First-principles data

At the HSE06 level, an As vacancy near the interface of Al2O3 on cation-terminated In0.5Ga0.5As(001) (4.9 Å into the In0.5Ga0.5As from interface 1, the upper cation-terminated (001) face of In0.5Ga0.5As against Al2O3) (remark: one site in one model; one charge is only metastable; includes a wider rearrangement of the stack; this method missed its lab check) shows a transition level above valence band of In0.5Ga0.5As (+3/+1) of -0.27 eV, a transition level above valence band of In0.5Ga0.5As (+2/+1) of -0.56 eV, a transition level above valence band of In0.5Ga0.5As (+1/0) of 0.84 eV, a transition level above valence band of In0.5Ga0.5As (+1/-1) of 0.77 eV, a transition level above valence band of In0.5Ga0.5As (0/-1) of 0.70 eV and a transition level above valence band of In0.5Ga0.5As (-1/-2) of 1.17 eV.